{"formula": "tetragonal FeCuAl", "sg": "P4/nmm", "xc": "r²SCAN", "density [g/cm³]": 6.57, "energy above competing phases [meV/atom]": 26, "cohesive energy [eV/atom]": 4.25, "states at Fermi level [per eV per atom]": 0.45}
{"formula": "orthorhombic LaPt2Ga5", "sg": "Immm", "xc": "r²SCAN", "density [g/cm³]": 9.78, "energy above competing phases [meV/atom]": 47, "cohesive energy [eV/atom]": 4.45, "states at Fermi level [per eV per atom]": 0.28}
{"formula": "tetragonal BaCd4Ge3", "sg": "P4/mmm", "xc": "r²SCAN", "density [g/cm³]": 6.83, "energy above competing phases [meV/atom]": 29, "states at Fermi level [per eV per atom]": 0.24}
{"formula": "monoclinic Fe3Ga4", "sg": "C2/m", "xc": "r²SCAN", "density [g/cm³]": 7.73, "energy above competing phases [meV/atom]": -1, "cohesive energy [eV/atom]": 3.73, "states at Fermi level [per eV per atom]": 0.35, "expt.": "density = 7.58 g/cm³ (Fe3Ga4 type, monoclinic, direct density measurement)"}
{"formula": "trigonal Ti6Ga2C", "sg": "P-3m1", "xc": "r²SCAN", "density [g/cm³]": 5.37, "energy above competing phases [meV/atom]": 44, "cohesive energy [eV/atom]": 5.13, "states at Fermi level [per eV per atom]": 0.75}
{"formula": "ThCr2Si2", "sg": "I4/mmm", "xc": "r²SCAN", "density [g/cm³]": 7.25, "energy above competing phases [meV/atom]": -164, "cohesive energy [eV/atom]": 5.02, "states at Fermi level [per eV per atom]": 0.33, "expt.": "density = 7.53 g/cm³ (ThCr2Si2 type, X-ray density, X-ray diffraction)"}
{"formula": "rhombohedral CaPbTi2O6", "sg": "R3", "xc": "r²SCAN", "density [g/cm³]": 6.11, "energy above competing phases [meV/atom]": 30, "cohesive energy [eV/atom]": 6.10}
{"formula": "tetragonal MgGa2GeN4", "sg": "I-42m", "xc": "r²SCAN+rVV10", "density [g/cm³]": 5.30, "energy above competing phases [meV/atom]": 24, "cohesive energy [eV/atom]": 4.62}
{"formula": "orthorhombic BaVN2", "sg": "Cmce", "xc": "r²SCAN", "density [g/cm³]": 5.43, "energy above competing phases [meV/atom]": 25, "cohesive energy [eV/atom]": 5.35}
{"formula": "rhombohedral LiSrCl3", "sg": "R3c", "xc": "r²SCAN", "density [g/cm³]": 2.70, "cohesive energy [eV/atom]": 3.95}
{"formula": "hexagonal YbPtIn", "sg": "P-62m", "xc": "r²SCAN", "density [g/cm³]": 12.37, "energy above competing phases [meV/atom]": -59, "cohesive energy [eV/atom]": 4.41, "states at Fermi level [per eV per atom]": 0.90}
{"formula": "hexagonal Re2C", "sg": "P6_3/mmc", "xc": "r²SCAN", "density [g/cm³]": 18.48, "energy above competing phases [meV/atom]": -30, "cohesive energy [eV/atom]": 7.65, "states at Fermi level [per eV per atom]": 0.24}
{"formula": "tetragonal Rb2CdF4", "sg": "I4/mmm", "xc": "r²SCAN", "density [g/cm³]": 4.41, "energy above competing phases [meV/atom]": -2, "cohesive energy [eV/atom]": 3.63}
{"formula": "hexagonal MnOs", "sg": "P-6m2", "xc": "r²SCAN", "density [g/cm³]": 14.90, "energy above competing phases [meV/atom]": 115, "cohesive energy [eV/atom]": 5.67, "states at Fermi level [per eV per atom]": 0.75}
{"formula": "Mg2BN2Br", "sg": "R-3m", "xc": "r²SCAN", "density [g/cm³]": 3.23, "energy above competing phases [meV/atom]": 33, "cohesive energy [eV/atom]": 4.66, "expt.": "Mg2BN2Br (monoclinic): density = 3.004 g/cm³ (powder, X-ray density)"}
{"formula": "BiNi2ScO6", "sg": "R3", "xc": "r²SCAN", "density [g/cm³]": 6.89, "energy above competing phases [meV/atom]": 59, "cohesive energy [eV/atom]": 5.03}
{"formula": "stannite Cu2CdSnS4", "sg": "I-42m", "xc": "r²SCAN", "density [g/cm³]": 4.78, "energy above competing phases [meV/atom]": 6, "cohesive energy [eV/atom]": 3.51, "expt.": "density = 4.77 g/cm³ (tetragonal, calculated from X-ray cell)"}
{"formula": "tetragonal ordered In0.75Ga0.25Sb", "sg": "I-42m", "xc": "r²SCAN+rVV10", "density [g/cm³]": 5.67, "energy above competing phases [meV/atom]": 5, "cohesive energy [eV/atom]": 2.97}
{"formula": "NaCl-type silicon monotelluride", "xc": "r²SCAN+rVV10", "density [g/cm³]": 5.42, "energy above competing phases [meV/atom]": 333, "cohesive energy [eV/atom]": 3.41, "states at Fermi level [per eV per atom]": 0.21}
{"formula": "rhombohedral BaSrNBr", "sg": "R-3m", "xc": "r²SCAN+rVV10", "density [g/cm³]": 5.03, "energy above competing phases [meV/atom]": 8, "cohesive energy [eV/atom]": 4.13}
{"formula": "triclinic K6CuSi2O8", "sg": "P-1", "xc": "r²SCAN+rVV10", "density [g/cm³]": 2.84, "energy above competing phases [meV/atom]": -1, "cohesive energy [eV/atom]": 4.70}
{"formula": "rhombohedral K2P", "sg": "R-3m", "xc": "r²SCAN", "density [g/cm³]": 1.95, "energy above competing phases [meV/atom]": 35, "cohesive energy [eV/atom]": 2.09}
{"formula": "tetragonal ScSbS4", "sg": "I-4", "xc": "r²SCAN+rVV10", "density [g/cm³]": 2.94, "cohesive energy [eV/atom]": 3.99}
{"formula": "CaAuP", "sg": "P63/mmc", "xc": "r²SCAN", "density [g/cm³]": 7.15, "energy above competing phases [meV/atom]": -86, "cohesive energy [eV/atom]": 3.97, "states at Fermi level [per eV per atom]": 0.05}